Simulation summary

SbTe (P-3m1), Pt substituting for Sb (site 3 of 3), 1 in 18; DFT (LDA); calculated highest occupied to lowest unoccupied eigenvalue gap 0.000 eV
Ag<sub>2</sub>Pt<sub>3</sub> (I4/mmm); optB88-vdW (remark: doubtful: it includes the strain energy of another functional's geometry); ΔH<sub>f</sub> 0.02 eV/atom
PSYZn, neutral antisite P on the S sublattice in a sheet, 32-atom cell, from the pure elements; PET-OMat-S (machine-learned potential); E<sub>f</sub> 3.12 eV
(010) BaCuSe<sub>3</sub>Y surface (P2<sub>1</sub>/m), 4.1 Å film; HISS; calculated band gap E<sub>g</sub> 3.26 eV